Simulation summary

1. CaAu2Sn2 (P21/m, No. 11): DFT (r2SCAN) calculated density 9.087 g/cm³, average nearest-neighbor distance 2.815 Å, length of lattice vector a 4.994 Å, lattice parameter b 4.575 Å, c 10.83 Å, β (conventional cell) 97.48 degrees
2. PdNiCuGa (I-4m2, No. 119): DFT (LDA) enthalpy of formation -0.39 eV per atom
3. SrCaNI (P-3m1, No. 164), (0001)-plane biaxial strain: -1%: AM05 average volume per atom 24.0 Å^3/atom
4. AgHgPTe4 (Pc, No. 7): DFT (r2SCAN) electron effective mass m* 0.11 m₀
5. PtAu3 (C2/m, No. 12): DFT (LDA) mean density of states in a window of roughly ±0.2 eV centred on EF 0.403 states/eV per atom, mean Fermi speed 7.545 10⁵ m/s
6. alpha-quartz GeO2 (P3121, No. 152), (0001)-plane biaxial strain: -3%: DFT (LDA) theoretical bandgap energy 3.08 eV [experiment: unstrained GeO2 (hexagonal, quartz type, P3121): band gap = 6.6 eV]
7. Sr6SnO8 (Fm-3m, No. 225): DFT-PBEsol electron effective mass m* 0.38 m₀
8. Ag2HgGeS4 (I-42m), -2% biaxial strain in the (001) plane: DFT (r2SCAN) lowest zone-center optical phonon frequency (negative if imaginary) 21.27 cm^-1